{"compound": "pristine Ru(0001)", "system": "ordered monolayer of the amine C4H11N (R-NH2 → RNH2*, R = butyl), surface density 4.54 molecules per nm², 2 in each cell", "method": "rev-vdW-DF2", "remark": "not checked against measurements", "reaction energy per molecule relative to the uncoated surface and gas-phase molecules (negative = favorable) [eV]": -1.30, "SAM formation energy per area vs the unfunctionalized surface and gas-phase precursor (favorable when negative) [eV/nm²]": -5.9, "substrate work function before coating [eV]": 5.33}
{"compound": "pristine Cu(111)", "system": "ordered monolayer of the amine C6H7N (R-NH2 → RNH2*, R = phenyl), surface density 5.21 molecules per nm², 2 in each cell", "method": "optB88-vdW on rev-vdW-DF2 geometries", "remark": "not checked against measurements; not every molecule is bonded to the surface", "reaction energy per molecule relative to the uncoated surface and gas-phase molecules (negative = favorable) [eV]": -0.82}
{"compound": "clean (101) facet of anatase-phase TiO₂", "system": "ordered monolayer of the thiol C8H18S (R-SH → RS* + H*, R = octyl, H* on a surface anion), surface density 2.58 molecules per nm², 1 in each cell", "method": "rev-vdW-DF2", "remark": "not checked against measurements; protons moved, so the layer isn't quite the equation's product", "reaction energy per molecule relative to the uncoated surface and gas-phase molecules (negative = favorable) [eV]": -1.38, "SAM formation energy per area vs the unfunctionalized surface and gas-phase precursor (favorable when negative) [eV/nm²]": -3.6}
{"compound": "pristine Au(111)", "system": "ordered monolayer of the phosphonic acid C8H19O3P (R-PO(OH)2 → RPO3H* + ½ H2, R = octyl), surface density 3.92 molecules per nm², 2 in each cell", "method": "BEEF-vdW on rev-vdW-DF2 geometries", "remark": "not checked against measurements; without the herringbone reconstruction", "reaction energy per molecule relative to the uncoated surface and gas-phase molecules (negative = favorable) [eV]": -0.46, "substrate work function before coating [eV]": 5.39}
{"compound": "pristine Co(0001)", "system": "ordered monolayer of the thiol C11H24OS (R-SH → RS* + ½ H2, R = 11-hydroxyundecyl), surface density 4.76 molecules per nm², 1 in each cell", "method": "BEEF-vdW on rev-vdW-DF2 geometries", "remark": "not checked against measurements", "reaction energy per molecule relative to the uncoated surface and gas-phase molecules (negative = favorable) [eV]": -1.89, "substrate work function before coating [eV]": 5.14}
{"compound": "pristine Mo(110)", "system": "ordered monolayer of the phosphonic acid C18H39O3P (R-PO(OH)2 → RPO3* + H2, R = octadecyl), surface density 4.77 molecules per nm², 1 in each cell", "method": "BEEF-vdW on rev-vdW-DF2 geometries", "remark": "not checked against measurements", "reaction energy per molecule relative to the uncoated surface and gas-phase molecules (negative = favorable) [eV]": -3.89, "substrate work function before coating [eV]": 4.79}
{"compound": "(0001)-oriented α-Al₂O₃ with a hydroxylated surface (15.3 bridging OH sites/nm²)", "system": "ordered monolayer of the silanetriol C11H26O3Si (O-H* + R-Si(OH)3 → O-Si(OH)2R* + H2O, R = undecyl), surface density 5.11 molecules per nm², 1 in each cell", "method": "optB88-vdW on rev-vdW-DF2 geometries", "remark": "not checked against measurements; the silanes aren't cross-linked", "reaction energy per molecule relative to the uncoated surface and gas-phase molecules (negative = favorable) [eV]": -1.25}
{"compound": "adsorbate-free monoclinic HfO₂(1̄11) surface", "system": "ordered monolayer of the sulfonic acid C10H5F17O3S (R-SO3H → RSO3* + H*, R = 1H,1H,2H,2H-perfluorodecyl, H* on a surface anion), surface density 3.44 molecules per nm², 3 in each cell", "method": "r²SCAN+rVV10 on rev-vdW-DF2 geometries", "remark": "not checked against measurements", "reaction energy per molecule relative to the uncoated surface and gas-phase molecules (negative = favorable) [eV]": -3.94}
{"compound": "pristine W(110)", "system": "ordered monolayer of the thiol C12H26S (R-SH → RS* + ½ H2, R = dodecyl), surface density 4.04 molecules per nm², 2 in each cell", "method": "optB88-vdW on rev-vdW-DF2 geometries", "remark": "not checked against measurements", "reaction energy per molecule relative to the uncoated surface and gas-phase molecules (negative = favorable) [eV]": -3.65}
{"compound": "pristine Ag(111)", "system": "ordered monolayer of the phosphonic acid C12H27O3P (R-PO(OH)2 → RPO3H* + ½ H2, R = dodecyl), surface density 3.97 molecules per nm², 2 in each cell", "method": "rev-vdW-DF2", "remark": "not checked against measurements", "reaction energy per molecule relative to the uncoated surface and gas-phase molecules (negative = favorable) [eV]": -1.99, "SAM formation energy per area vs the unfunctionalized surface and gas-phase precursor (favorable when negative) [eV/nm²]": -7.9, "substrate work function before coating [eV]": 4.80}
{"compound": "unfunctionalized TiN(100)", "system": "ordered monolayer of the phosphonic acid C10H6F17O3P (R-PO(OH)2 → RPO3* + H2, R = 1H,1H,2H,2H-perfluorodecyl), surface density 3.2 molecules per nm², 2 in each cell", "method": "r²SCAN+rVV10 on rev-vdW-DF2 geometries", "remark": "not checked against measurements", "reaction energy per molecule relative to the uncoated surface and gas-phase molecules (negative = favorable) [eV]": -4.27, "substrate work function before coating [eV]": 2.79}
{"compound": "adsorbate-free monoclinic WO₃(001) surface", "system": "ordered monolayer of the thiol C11H22S (R-SH → RS* + H*, R = undec-10-enyl, H* on a surface anion), surface density 3.69 molecules per nm², 2 in each cell", "method": "BEEF-vdW on rev-vdW-DF2 geometries", "remark": "not checked against measurements; protons moved, so the layer isn't quite the equation's product", "reaction energy per molecule relative to the uncoated surface and gas-phase molecules (negative = favorable) [eV]": -1.20}
{"compound": "unfunctionalized Cu₂O(111)", "system": "ordered monolayer of the phosphonic acid C11H26NO3P (R-PO(OH)2 → RPO3H* + H*, R = 11-aminoundecyl, H* on a surface anion), surface density 3.23 molecules per nm², 1 in each cell", "method": "r²SCAN+rVV10 on rev-vdW-DF2 geometries", "remark": "not checked against measurements; a non-stoichiometric surface may be more stable; includes a rearrangement of the surface", "reaction energy per molecule relative to the uncoated surface and gas-phase molecules (negative = favorable) [eV]": -3.20}
{"compound": "silanol-terminated alpha-quartz SiO₂(0001) (9.7 OH nm⁻², all geminal)", "system": "ordered monolayer of the aminosilane C16H34F3NSi (O-H* + R-SiMe2(NMe2) → O-SiMe2R* + HNMe2, R = 12,12,12-trifluorododecyl), surface density 3.25 molecules per nm², 2 in each cell", "method": "BEEF-vdW on rev-vdW-DF2 geometries", "remark": "not checked against measurements", "reaction energy per molecule relative to the uncoated surface and gas-phase molecules (negative = favorable) [eV]": -0.65}